{"formula": "trigonal RbGd₃O₄F₂", "sg": "P3̄m1, #164", "xc": "r²SCAN+rVV10", "computed energy gap [eV]": 3.14}
{"formula": "XeO3", "sg": "Pnma", "xc": "r²SCAN+D4", "E_form [eV per atom]": 1.03, "lab value": "XeO3 (solid, P212121): formation enthalpy = 402 kJ/mol (298 K)"}
{"formula": "tetragonal calcium gadolinium thallium nitride CaGd₂TlN", "sg": "P4/mmm, #123", "xc": "r²SCAN", "net magnetization [μB per atom]": 0.00}
{"formula": "orthorhombic titanium oxide Ti₂O₃", "sg": "Immm, #71", "xc": "r²SCAN+U+rVV10", "mass density [g/cm^3]": 4.27, "decomposition energy ΔEd (compound minus competing phases) [meV/atom]": -41, "lab value": "Ti2O3 (R-3c): density = 4.574 g/cm³ (X-ray)"}
{"formula": "HfZrNiP", "sg": "P21/m", "xc": "r²SCAN", "cell volume per atom [A^3/atom]": 16.4}
{"formula": "orthorhombic yttrium titanium oxide YTi₂O₄", "sg": "Cmcm, #63", "xc": "r²SCAN", "net magnetization [μB per atom]": 0.00}
{"formula": "rhombohedral Sr₂PI", "sg": "R3̄m, #166", "xc": "r²SCAN", "high-frequency dielectric constant ε∞ (r2SCAN)": 5.06}
{"formula": "tetragonal copper beryllium sulfide CuBeS₂", "sg": "I4̄2d, #122", "xc": "GGA-PBE", "mass density [g/cm^3]": 3.53, "decomposition energy ΔEd (compound minus competing phases) [meV/atom]": 75, "cohesive energy Ec [eV per atom]": 3.90, "density of states at the Fermi level [per eV per atom]": 0.88}